Computed values

film of SrS(100) [Fm-3m] on K2UO4(001) [I4/mmm] by r2SCAN+rVV10 -> work of separation per unit area 0.759 J/m^2, shortest interatomic distance across the interface 2.75 Å, interface dipole barrier 1.85 eV
film of LaPt2(111) [Fd-3m] on Pt2Te3(0001) [R-3m] by r2SCAN+rVV10 -> work of separation per unit area 1.58 J/m^2, shortest interatomic distance across the interface 2.50 Å, contact potential difference Φ(film) − Φ(substrate) -0.664 eV
film of Si3Ge(110) [P-4m2] [diamond structure (100)] on Ba3W2O9(11-23) [R-3c] by r2SCAN+rVV10 -> work of separation per unit area 0.473 J/m^2, shortest interatomic distance across the interface 1.67 Å, interface dipole barrier 1.47 eV
Fm-3m Ni(111) on Fm-3m Al(111) by r2SCAN+rVV10 -> work of separation per unit area 4.01 J/m^2, shortest interatomic distance across the interface 2.23 Å, contact potential difference Φ(film) − Φ(substrate) 0.902 eV
CuAu(101) coating on ζ-Fe2N-structured W2C(101) by r2SCAN+rVV10 -> interface separation energy 3.08 J/m^2, effective work of adhesion min(W_sep, 2γ_metal) 2.81 J/m^2, Young–Dupré contact angle 0 deg, metal–substrate distance 1.89 Å
film of ZnGeO3(0001) [R-3] on MoSe2(0001) [P6_3/mmc] by r2SCAN+rVV10 -> work of separation per unit area 0.472 J/m^2, shortest interatomic distance across the interface 2.79 Å, interface dipole barrier 0.468 eV
film of V2AlC(0001) [P6_3/mmc] on Ti2N(110) [P4_2/mnm] by r2SCAN+rVV10 -> work of separation per unit area 3.83 J/m^2, shortest interatomic distance across the interface 2.41 Å, contact potential difference Φ(film) − Φ(substrate) 1.53 eV
Cmc21 K2Se3(010) on Cmce Bi2TeO6(010) by r2SCAN+rVV10 -> work of separation per unit area 0.803 J/m^2, shortest interatomic distance across the interface 2.63 Å, interface dipole barrier -2.02 eV
film of Li2S(111) [Fm-3m] on Sr2Si(100) [Pnma] by r2SCAN+rVV10 -> work of separation per unit area 0.778 J/m^2, shortest interatomic distance across the interface 2.60 Å, interface dipole barrier -0.318 eV
Ni(001) on MoN(10−10) (δ-MoN structure) by r2SCAN+rVV10 -> interface separation energy 3.33 J/m^2, effective work of adhesion min(W_sep, 2γ_metal) 3.33 J/m^2, Young–Dupré contact angle 81.8 deg, metal–substrate distance 1.56 Å
film of Bi2S3(100) [Pnma] on SnO2(100) [P4_2/mnm] by r2SCAN+rVV10 -> work of separation per unit area 0.393 J/m^2, shortest interatomic distance across the interface 2.42 Å, interface dipole barrier -1.24 eV
film of AlInAs2(001) [P-4m2] [zincblende (100)] on Ba2ZnN2(001) [I4/mmm] by r2SCAN+rVV10 -> work of separation per unit area 1.29 J/m^2, shortest interatomic distance across the interface 2.14 Å, interface dipole barrier 3.09 eV
film of SrS(100) [Fm-3m] on Ge(100) [Fd-3m] by r2SCAN+rVV10 -> work of separation per unit area 0.604 J/m^2, shortest interatomic distance across the interface 2.46 Å, interface dipole barrier -1.72 eV
film of Ta(110) [Im-3m] on BaPdS2(110) [Cmcm] by r2SCAN+rVV10 (remark: this method failed a lab check: work of separation) -> work of separation per unit area 2.84 J/m^2
Pm-3n V3Sb(110) on Pm-3m SrHg(110) by r2SCAN+rVV10 -> work of separation per unit area 2.13 J/m^2, shortest interatomic distance across the interface 2.64 Å, contact potential difference Φ(film) − Φ(substrate) 0.923 eV
film of MnTiO3(01-12) [R-3] on InGaO3(0001) [P6_3/mmc] by r2SCAN+rVV10 -> work of separation per unit area 1.21 J/m^2, shortest interatomic distance across the interface 1.75 Å, interface dipole barrier -0.106 eV
Ag(001) on TaN-ended TaN(10−11) (tungsten carbide structure) by r2SCAN+rVV10 -> interface separation energy 1.89 J/m^2, effective work of adhesion min(W_sep, 2γ_metal) 1.89 J/m^2, Young–Dupré contact angle 62.5 deg, metal–substrate distance 2.33 Å
film of Ti5Al2C3(0001) [R-3m] on HfSe3(001) [P2_1/m] by r2SCAN+rVV10 (remark: this method failed a lab check: work of separation) -> work of separation per unit area 3.14 J/m^2
Pnma CaSc2O4(001) on I4/mmm Ca4As2O(001), fit 2 by r2SCAN+rVV10 -> work of separation per unit area 1.13 J/m^2, shortest interatomic distance across the interface 2.20 Å, interface dipole barrier -0.551 eV
film of Ba2BiSbO6(11-20) [R-3] on CuInS2(101) [I-42d], coincidence cell 2 by r2SCAN+rVV10 -> work of separation per unit area 1.04 J/m^2, shortest interatomic distance across the interface 2.12 Å, interface dipole barrier -1.55 eV
Pnma CoB(001) on Fm-3m LaTe(100) by r2SCAN+rVV10 -> work of separation per unit area 2.18 J/m^2, shortest interatomic distance across the interface 2.36 Å, contact potential difference Φ(film) − Φ(substrate) 2.14 eV
film of Ca2Ta2O7(110) [Fd-3m] on GeTe(11-20) [R3m] by r2SCAN+rVV10 -> work of separation per unit area 0.429 J/m^2, shortest interatomic distance across the interface 1.90 Å, interface dipole barrier -0.681 eV
I4/mmm RbAgO(100) on R-3 CaSnO3(0001) by r2SCAN+rVV10 -> work of separation per unit area 0.653 J/m^2, shortest interatomic distance across the interface 2.21 Å, interface dipole barrier -0.0726 eV
film of Sn(100) [I4_1/amd] on Ta5Si3(101) [I4/mcm] by r2SCAN+rVV10 -> work of separation per unit area 2.56 J/m^2, shortest interatomic distance across the interface 2.80 Å, contact potential difference Φ(film) − Φ(substrate) 0.231 eV
film of CuSe2(101) [Pnnm] on TmIn3(100) [Pm-3m] by r2SCAN+rVV10 -> work of separation per unit area 2.53 J/m^2, shortest interatomic distance across the interface 2.61 Å, contact potential difference Φ(film) − Φ(substrate) 1.71 eV
film of Ag2SO4(011) [Fddd] on InP(110) [F-43m] by r2SCAN+rVV10 -> work of separation per unit area 1.16 J/m^2, shortest interatomic distance across the interface 2.19 Å, interface dipole barrier -0.0620 eV
R-3m RbLaO2(10-14) on Fm-3m BaF2(111), fit 2 by r2SCAN+rVV10 -> work of separation per unit area 0.525 J/m^2, shortest interatomic distance across the interface 2.59 Å, interface dipole barrier -0.637 eV
Ibam Ba2ZnSb2(110) on R-3m YOF(01-12) by r2SCAN+rVV10 -> work of separation per unit area 0.407 J/m^2, shortest interatomic distance across the interface 2.55 Å, interface dipole barrier 0.0483 eV
film of ThP(100) [Fm-3m] on TiAl(110) [P4/mmm] by r2SCAN+rVV10 -> work of separation per unit area 2.40 J/m^2, shortest interatomic distance across the interface 2.57 Å, contact potential difference Φ(film) − Φ(substrate) -1.20 eV
film of YCrO3(110) [Pnma] on TiO2(101) [P4_2/mnm] by r2SCAN+rVV10 -> work of separation per unit area 1.93 J/m^2, shortest interatomic distance across the interface 1.89 Å, interface dipole barrier -0.871 eV
film of YNi2(110) [Fd-3m] on Cu(110) [Fm-3m], coincidence cell 3 by r2SCAN+rVV10 -> work of separation per unit area 4.05 J/m^2, shortest interatomic distance across the interface 2.43 Å, contact potential difference Φ(film) − Φ(substrate) -0.490 eV
film of KMgF3(110) [Pm-3m] on SnO2(110) [P4_2/mnm], coincidence cell 2 by r2SCAN+rVV10 -> work of separation per unit area 1.44 J/m^2, shortest interatomic distance across the interface 2.03 Å, interface dipole barrier -1.42 eV